DFT-r2SCAN predicts that La3(BO3)S3 [P-1] has an energy separation ΔE to the next valence band of 0.13 eV. DFT-r2SCAN predicts that LiGa2SbO6 [C2/c, No. 15] has an energy separation ΔE to the next valence band of 0.19 eV. r²SCAN+rVV10 gives (NH4)2InF5 [C2/c, No. 15] an energy separation ΔE to the next valence band of 0.00 eV. DFT-r2SCAN gives Rb4K2In2O5 [C2/m, No. 12] an energy separation ΔE to the next valence band of 0.90 eV. DFT-r2SCAN predicts that In2O(PO4) [P-1, No. 2] has an energy separation ΔE to the next valence band of 0.78 eV. DFT-r2SCAN gives BaHf4N6 [Cmcm, No. 63] an energy separation ΔE to the next valence band of 0.00 eV. DFT-r2SCAN predicts that Na2MgCl4 [Pbam, No. 55] has an energy separation ΔE to the next valence band of 0.00 eV. DFT-r2SCAN gives KSO2Cl [P2_1, No. 4] an energy separation ΔE to the next valence band of 0.00 eV. r²SCAN+rVV10 predicts that MgAl2Te2Se2 [P1, No. 1] has an energy separation ΔE to the next valence band of 0.19 eV. DFT-r2SCAN gives K2TiSi3O9·H2O [P2_12_12_1, No. 19] an energy separation ΔE to the next valence band of 0.00 eV. DFT-r2SCAN gives LaAgOS [P4/nmm, No. 129] an energy separation ΔE to the next valence band of 0.00 eV. DFT-r2SCAN predicts that YNb2O5N [P1, No. 1] has an energy separation ΔE to the next valence band of 0.01 eV. DFT-r2SCAN gives CsNaCd3O4 [Cm, No. 8] an energy separation ΔE to the next valence band of 0.02 eV. r²SCAN+rVV10 predicts that Ba3Ta2Se9 [P2_1/c, No. 14] has an energy separation ΔE to the next valence band of 0.00 eV. r²SCAN+rVV10 gives C11H14ClNO2 [P21] an energy separation ΔE to the next valence band of 0.00 eV. r²SCAN+rVV10 predicts that CsLaHgS3 [Cmcm, No. 63] has an energy separation ΔE to the next valence band of 0.00 eV.